Computed values

formula	case	theory	remark	initial-state O 1s binding energy relative to the average for oxygen in the defect-free film [eV]	initial-state O 1s core-level binding energy shift relative to the same atom in the defect-free structure [eV]
amorphous InGaZnO4 of low density (5.24 g/cm³)	O atom (neighbours Ga at 1.85 Å (which has 4 O), Ga at 1.88 Å (4 O), In at 2.23 Å (5 O); 2.75 Å from the defect) at interstitial H (charge -1; as H on metal; nearest metals In at 1.7 Å, Ga at 2.7 Å, Zn at 3.0 Å, Zn at 3.3 Å and Ga at 3.5 Å)	r2SCAN meta-GGA	not checked against measurements; a learned potential made the glass; usually not the lowest form at this charge; without the cell's charged background, about 0.2 eV higher per unit of positive charge; with the core hole its sign may differ	0.33	-0.39